Task: estimate the HSE06-D3(BJ) on r2SCAN+rVV10 geometries result for a parallel bilayer of GaSe midway between AbbA BccB and AbbA CaaC stacking (under a vertical pressure of 2 GPa, sites lettered from the bottom, anions in capitals) (remark: not checked against measurements; sensitive to the layer spacing, which this method didn't relax).
Answer: energy/enthalpy difference from AbbA BccB stacking 37.32 meV per unit cell

Task: estimate the r2SCAN+rVV10 on r2SCAN geometries result for interstitial Mo in amorphous ZrO₂ (cell average, taking the minimum-energy configuration from each cell) (remark: not checked against measurements; a learned potential made the glass; charge or spin leaves the guest in some cells).
Answer: trap level E_t − E_v (3+/2+) 3.04 eV

Q: What does r2SCAN on r2SCAN+rVV10 geometries give for a Cl atom (bonded to Mo, and to La of the surface) of intact adsorbed MoO2Cl2 on bare (0001)-oriented slab of hexagonal La₂O₃ (coverage 0.83 × 10¹⁴ cm⁻²) (remark: a little less sure, as it converged slowly)?
A: The final-state partial charge on Cl from Bader analysis, including the charge of the core hole is 0.05 e and the Bader electrons gained by the adsorbate upon core-hole creation (overestimates the charge transfer) is 0.17.

Task: estimate the r2SCAN result for a substitutional N impurity at the O site paired with a substitutional Sn impurity at the Ga site (N(O)–Sn(Ga)) in IGZO [P2/m] (cation-ordered structure, O site coordinated by 2 Ga + 2 Zn, average distance 2.03 Å, total magnetic moment 1 μB for q = +1 and 0 μB for q = 0, metastable configuration for q = 0) (remark: this method missed its lab check).
Answer: trap level E_t − E_v (+/0) 0.56 eV and trap depth E_c − E_t (+/0) 1.24 eV

Task: estimate the LAK ΔSCF on r2SCAN geometries result for a Ga atom (with a share of the trapped electrons; neighbours O at 1.87, 1.90 and 1.93 Å; nearest metal Zn at 2.43 Å; 4.28 Å from the defect) at an O vacancy holding one H (charge -1; as H on metal; the missing O was bonded to 1 Ga and 3 Zn; nearest metals Zn at 1.7 Å, Zn at 1.9 Å, Ga at 2.2 Å, Zn at 2.6 Å and Ga at 3.2 Å) in a-Ga-Zn-O (cation ratio Ga:Zn = 1:1) (remark: not checked against measurements; a learned potential made the glass; metals trap two of the electrons; without the cell's charged background, about 0.2 eV higher per unit of positive charge).
Answer: Ga 2p core-level binding energy shift relative to the Ga average in the defect-free film -0.99 eV

Q: What does r2SCAN ΔSCF on r2SCAN+rVV10 geometries give for a C atom (bonded to 3 H and C; one of 3 alike) of intact adsorbed tBuCOOH on (-111)-oriented monoclinic HfO₂ after surface hydroxylation (2.3 × 10¹⁴ terminal and 2.3 × 10¹⁴ bridging OH groups/cm²) (coverage 0.76 × 10¹⁴ cm⁻²) (remark: not checked against measurements; at best metastable, as a reacted form is lower)?
A: The core-level C 1s binding-energy shift (relative to C bonded to 3 H and C in gaseous tBuCOOH, a mean over 3 such atoms) is -0.67 eV, the initial-state part of the C 1s shift (relative to C bonded to 3 H and C in gaseous tBuCOOH, a mean over 3 such atoms) is 0.42 eV and the final-state (screening) part of the C 1s shift (relative to C bonded to 3 H and C in gaseous tBuCOOH, a mean over 3 such atoms) is -1.09 eV.

Task: estimate the ωB97M-V//ωB97X-D3(BJ) result for the gas-phase abstraction WOF4 + SiCl3 → WOF3 + SiCl3F.
Answer: Eckart tunneling coefficient of the highest-lying transition state at 100 °C 1.5, Eckart tunneling coefficient of the highest-lying transition state at 200 °C 1.3, Eckart tunneling coefficient of the highest-lying transition state at 300 °C 1.2 and Eckart tunneling coefficient of the highest-lying transition state at 400 °C 1.1

Task: estimate the r2SCAN result for Be in an interstitial position (Beᵢ) in anatase titanium dioxide (in the energetically most favorable arrangement on its migration route) (remark: not checked against measurements).
Answer: lowest principal value of the elastic dipole tensor for q = +2, E_F = E_VBM (positive = expansive) 3.9 eV, intermediate principal double-force moment of the defect (elastic dipole, positive = expansive), charge +2, Fermi level at the top of the valence band 3.9 eV and largest principal elastic dipole component, q = +2, Fermi level referenced to and set at the VBM (positive sign for lattice dilation) 6.9 eV

Q: What does PBEsol give for the band of the Si-O stretch of OH bonded to Si (mixed with the bend of OH bonded to Si; motion of the slab's own bonds; the higher in wavenumber of 2 such; one mode per cell) at the reacting site before the step O-H* + SiMe3(NEt2) → O-SiMe2(NEt2)* + CH4 on amorphous SiO2 with 4.1 OH per nm² (1.5 nm² cell) (remark: one small patch, and a learned potential made the glass)?
A: The mean bond length ⟨r⟩ of the stretching bonds is 1.602 Å.

Q: What does transition-state theory on r2SCAN+rVV10 give for Zn adatom on clean wz-ZnO(10-10), single-adatom limit (remark: this method missed its lab check on barriers)?
A: The jump rate per path in the next-easiest direction after the easiest at 25 °C is 1200 s⁻¹, the jump rate per path in the next-easiest direction after the easiest at 100 °C is 100000 s⁻¹, the jump rate per path in the next-easiest direction after the easiest at 250 °C is 1.7e+07 s⁻¹ and the jump rate per path in the next-easiest direction after the easiest at 400 °C is 2.9e+08 s⁻¹.

Task: estimate the r2SCAN result for an O atom (bonded to 1 In and 2 Ga; 3.19 Å from the defect) at an O vacancy (charge +2; the missing O was bonded to 1 In and 2 Ga; nearest metals Ga at 2.0 Å, Ga at 2.3 Å, In at 2.5 Å, Ga at 2.9 Å and Ga at 3.1 Å) in amorphous In-Ga oxide (In:Ga = 1:2) (remark: not checked against measurements; a learned potential made the glass; without the cell's charged background, about 0.2 eV higher per unit of positive charge; with the core hole its sign may differ).
Answer: initial-state O 1s core-level binding energy shift relative to the O average in the defect-free film 0.69 eV and O 1s BE shift (initial state only, same atom, defective minus pristine) 0.60 eV

Task: estimate the rev-vdW-DF2 result for an interstitial H atom just below the stepped (211) surface of rhodium (H: 1.4 at./nm², strongest-binding site ≤ 2.15 Å deep).
Answer: max. host atom displacement 0.09 Å and host strain energy E_strain 0.15 eV

Q: What does r2SCAN give for Ge on Ga's site next to interstitial N in wurtzite GaN [P63mc] (net spin 2 μB at charge +2 and 1 μB at charge +1) (remark: the pair isn't bound at some charges; such values missed their lab check)?
A: The E(q = +2, R_eq of q = +1) − E(q = +2, R_eq of q = +2) is 0.72 eV, the dimensionless Huang–Rhys coupling constant S for the defect relaxing in charge state +2 from its charge +1 geometry is 17, the energy of the effective phonon mode at charge +2, 1D configuration coordinate for the +2/+1 transition is 38 meV, the E(q = +1, R_eq of q = +2) − E(q = +1, R_eq of q = +1) is 0.77 eV, the dimensionless Huang–Rhys coupling constant S for the defect relaxing in charge state +1 from its charge +2 geometry is 17 and the energy of the effective phonon mode at charge +1, 1D configuration coordinate for the +2/+1 transition is 41 meV.

Q: What does HSE06 on r2SCAN geometries give for H-doped cubic SrTiO₃ (Pm-3m) with 4.17% of the O sites substituted (2.1×10²¹ cm⁻³) (periodically doped with neutral impurities, r2SCAN cell parameters from before doping, excluding SOC) (remark: this method missed its lab check)?
A: The calculated band gap change of the undoped host at the same electron concentration in a jellium background is 0.125 eV, the m*_opt (undoped host + jellium, same electron concentration) is 0.715 m_e and the bare plasma frequency ω_p of the dopant-free host with equally many electrons in jellium is 2.01 eV.

Q: What does PBEsol ΔSCF on HSE06 geometries give for a Ga atom (bonded to 3 O at 1.82 to 1.96 Å and 1 N at 1.91 Å; bonded to the added N; 4.1 Å into the amorphous InGaZnO4 from the interface) at an O vacancy with added N (charge +1; 2.2 Å into the amorphous InGaZnO4 from the interface) in a stack of a-SiO₂-coated a-InGaZnO₄ (model structure 2) (remark: atoms' shifts narrowly missed their lab check; one small model of the interface; includes a wider rearrangement of the stack; atoms move off their sites)?
A: The defect-induced shift in the Ga 2p binding energy of the same atom is 0.36 eV, the contribution of initial-state effects to the gallium 2p XPS shift compared with the same atom without the defect is 0.62 eV and the contribution of final-state screening to the gallium 2p XPS shift compared with the same atom without the defect is -0.26 eV.

Q: What does r2SCAN on HSE06 geometries give for a substitutional Fe impurity at the Ge site (Fe(Ge)) in rutile germania [P4₂/mnm] (charge -1, spin 5/2, about D2h symmetry, nucleus: Ge with 6 O at 1.85 to 1.93 Å, 3.42 Å from the atom with the most spin, mean of 4 alike)?
A: The e²qQ/h of ⁷³Ge is 10.9 MHz and the N↑ − N↓ in the atom's Voronoi cell is 0.003 electrons.

Task: estimate the HSE06 result for a substitutional Pd impurity at the Zr site (Pd(Zr)) in m-zirconium dioxide (M_tot = 2 μ_B at q = +2, M_tot = 1 μ_B at q = +1, metastable state at q = +2) (remark: the same atoms are lower as another defect; the host itself traps this carrier about as well).
Answer: trap level E_t − E_v (2+/+) 0.26 eV and trap depth E_c − E_t (2+/+) 5.03 eV

Task: estimate the rev-vdW-DF2 result for hydrogen interstitial in the subsurface region of TaSi₂(10-12) (Si-terminated) (most favorable subsurface site in the top 2.15 Å for the most weakly adsorbed atom at a coverage of 9.8 H atoms per nm² (10 per supercell), the rest left on the surface) (remark: this method missed its lab check on pure metals; metastable, as a structure with another adatom moved lies lower; reference state: metastable, as a structure with another adatom moved lies lower).
Answer: energy relative to the adsorbed state H* 0.92 eV

Q: What does PBEsol ΔSCF on HSE06 geometries give for a Ga atom (bonded to 3 N at 1.87 to 1.89 Å; 0.0 Å from the defect's centre; 1.0 Å into the GaN from the interface) at a Ga dangling bond (backed by three N) (charge +1; 1.0 Å into the GaN from the interface) in a stack of SiO₂ layer on the (1-100) surface of GaN (remark: atoms' shifts narrowly missed their lab check; one small model of the interface)?
A: The defect-induced shift in the Ga 2p binding energy of the same atom is 1.79 eV, the contribution of initial-state effects to the gallium 2p XPS shift compared with the same atom without the defect is 1.89 eV and the contribution of final-state screening to the gallium 2p XPS shift compared with the same atom without the defect is -0.10 eV.

Task: estimate the r2SCAN result for W substituting for Ni at the Σ5 (310)[001] symmetric tilt grain boundary in fluorite NiSi2 (substituting for Ni 0.9 Å from the boundary plane, one solute atom per 0.92 nm²) (remark: not checked against measurements).
Answer: ΔE_seg from a substitutional site in bulk NiSi₂ (negative = attractive) -0.31 eV

Q: What does r2SCAN give for an In atom (bonded to 6 O; 3.94 Å from the defect) at an O vacancy with one H 2.7 Å away (charge -1; as H on metal; the missing O was bonded to 4 In; the metals nearest to the vacant site are In at 1.9 Å, In at 2.3 Å, In at 2.6 Å, In at 2.7 Å and In at 2.8 Å) in amorphous multicomponent oxide with In, Ga and Zn cations in a mole ratio of 3:1:1 (remark: not checked against measurements; a learned potential made the glass; it may ionize in a larger cell; metals trap two of the electrons, and in HSE06 such forms are almost never as stable as charge +1; without the cell's charged background, about 0.2 eV higher per unit of positive charge; with the core hole its sign may differ)?
A: The initial-state In 1s core-level binding energy shift relative to the In average in the defect-free film is -0.07 eV and the In 1s BE shift (initial state only, same atom, defective minus pristine) is 0.29 eV.

Task: estimate the LAK on r2SCAN geometries result for an O atom (bonded to 3 In and 1 Zn; 3.60 Å from the defect) at interstitial H (charge -1; as H on metal; nearest metals Zn at 1.7 Å, Zn at 1.7 Å, In at 3.2 Å, In at 3.2 Å and Zn at 3.5 Å) in amorphous multicomponent oxide with In, Ga and Zn cations in a mole ratio of 2:1:2 (remark: such values missed their lab check; a learned potential made the glass; usually not the lowest form at this charge).
Answer: ¹⁷O QCC (C_Q) -2.34 MHz

Q: What does RPBE//r2SCAN+rVV10 give for initially bare ZrN(100), after adsorbing 2.4 Cl per nm² (0.84 nm² cell)?
A: The φ is 4.38 eV and the change in surface work function compared with the surface before modification is 2.26 eV.

Task: estimate the rev-vdW-DF2 result for the Ir(acac)(CO)₂ adsorbate on iridium (111) with an B precoverage of 23.0 per nm² (1.61 nm² cell, acac: acetylacetonate) (remark: the layer has a lower arrangement that the search missed; the search may have missed a lower arrangement of the layer).
Answer: d_max(Ir-C) within the adsorbate 2.21 Å

Q: What does r2SCAN give for the 7 In atoms in amorphous multicomponent oxide with In, Ga and Zn cations in a mole ratio of 1:3:6 (pristine, quenched model 8) (remark: not checked against measurements; a learned potential made the glass)?
A: The average initial-state In 1s binding energy shift of the 6 atoms coordinated by 5 O, relative to the average over all In atoms is 0.07 eV.

Q: What does r2SCAN+rVV10//rev-vdW-DF2 give for Al(CH₃)₂Cl(a) → Al(CH₃)₂(a) + Cl(a) on Al-terminated Al₃Ta(110) predosed to a coverage of 15.1 F atoms/nm² (in-plane cell area 1.4 nm²) (remark: the same calculation in rev-vdW-DF2 missed its lab check on clean surfaces' barriers; the layer has a lower arrangement that the search missed; the surface itself rearranges; counts from the reactant's rearranged layer; the search may have missed a lower arrangement of the layer; may include a further rebuilding of the surface; it binds differently on the clean surface; the clean surface's value is doubtful)?
A: The TS energy shift, covered minus clean surface, gas-referenced is -0.89 eV.

Task: estimate the r2SCAN result for a substitutional C impurity at the O site paired with a substitutional Ta impurity at the Hf site (C(O)–Ta(Hf)) in ordered Hf₀.₅Zr₀.₅O₂ [Pc] (ferroelectric orthorhombic phase with alternating (001) planes of Hf and Zr, q = +3, at the O site neighboring 2 Hf at 2.04–2.13 Å and 1 Zr at 2.17 Å).
Answer: Bader partial charge q on one zirconium atom lying 3.7 Å from the defect center 2.69 e

Q: What does ωB97M-V/SMD//B3LYP-D4 give for the intermediate in the aqueous cleavage of the Si-O bond of Si(OH)2-O in the ring Si(OH)2O(SiH2O)4 (a cluster model of SiO2) by HF2⁻ (3 further explicit waters, etchant at 1 mol/L, associative path; at this point: adduct)?
A: The WBI of the Si–O bond to the leaving group is 0.54, the IAO charge on the central Si atom is 1.90 e, the IAO partial charge of the leaving oxygen atom is -1.00 e and the Wiberg bond index of the newly formed Si–F bond is 0.46.

Q: What does r2SCAN on HSE06 geometries give for a substitutional Al impurity at the Y site paired with a substitutional N impurity at the O site (Al(Y)–N(O)) in C-type yttria (charge 0, spin 1/2, on the Y site with 6 O at a mean 2.28 Å, about C1 symmetry, nucleus: N with 1 Al at 1.95 Å and 3 Y at 2.46 to 2.56 Å, part of the defect and with the most spin)?
A: The quadrupolar coupling constant C_Q for nitrogen-14 is 5.76 MHz and the N↑ − N↓ in the atom's Voronoi cell is 0.858 electrons.

Q: What does r2SCAN+rVV10 give for hydroxylated MgO(111), with 13.1 bridging OH per nm², after replacing 6.6 OH per nm² by F (0.92 nm² cell)?
A: The HOMO level of the slab's upper half relative to vacuum is -5.70 eV and the conduction band minimum of the slab's upper half relative to vacuum is -0.56 eV.

Task: estimate the r2SCAN+rVV10 result for the reaction Ti(NMe2)3* → Ti(NMe2)2* + NMe2* (further dissociation; following Ti(NMe2)4 → Ti(NMe2)3* + NMe2*; the grafted Ti is bonded to four W of the surface) on W(110) clean surface (A = 1.13 nm² per surface cell) (remark: not checked against measurements).
Answer: energy barrier 0.38 eV and activation energy of the reverse reaction 0.49 eV

Q: What does r2SCAN+rVV10//rev-vdW-DF2 give for I elimination from SiI₂OC(CH₃)(CHC(CH₃)(O))* on Ni/Si-terminated NiSi(010), lattice axes ordered b < a < c, yielding SiIOC(CH₃)(CHC(CH₃)(O))* + I* (remark: not checked against measurements)?
A: The energy change of the surface reaction, each species adsorbed on its own is -0.96 eV.